DFT results

Mo3 Ni2 O8 (No. 186), substitutional zinc impurity at the nickel site (6-fold site), site fraction 1/4
functional: r²SCAN
total magnetic moment per cell: 6 μ_B
largest atomic spin magnetic moment: 1.656 μ_B

Co2 Fe1 Mn1 Ni4 (No. 99), substitutional zinc impurity at the nickel site (next to 4 Co, 4 Fe and 4 Ni), site fraction 1/16
functional: PBEsol
energy of substitution: 0.0 eV

Ba2Mg3In4Al (P-4m2)
functional: optPBE-vdW
density of states within about 0.4 eV of the Fermi energy: 0.456 states/eV per atom

(100) Bi2 Mg1 Sr2 surface (No. 36), slab thickness = 4.9 Å
functional: HSE06
γ_surf: 0.6 J/m2

(10-10) Ge1 Ta1 W1 surface (No. 189), slab thickness = 18.3 Å
functional: r2SCAN+SOC
density of states within about 0.2 eV of the Fermi energy: 0.442 states/eV per atom

scandium digermanide (No. 63)
functional: optB86b-vdW
density of states within about 0.2 eV of the Fermi energy: 0.383 states/eV per atom

CaPtAl4 (Cmcm), (110) surface, 8.1 Å film
functional: PBEsol
remark: doubtful: the cells may differ in a second way, such as a distortion that only some of them made, so their differences needn't come from the stated change
work function: 3.7 eV

Br1 I3 Mg2 (No. 6), freestanding sheet, 2-layer stack
functional: r2SCAN+rVV10
IP: 6.7 eV